DFT results

With r2SCAN+rVV10 on rev-vdW-DF2 geometries, we obtain for an ordered monolayer of the sulfonic acid C18H38O3S (R-SO3H → RSO3* + ½ H2, R = octadecyl) on adsorbate-free Co(0001) surface (4.76 molecules/nm², 1 per cell) (remark: not checked against measurements; uncertain by about 0.2 μB) a Δμ_spin of the ferromagnetic slab (coated − uncoated) of 0.3 μB per molecule.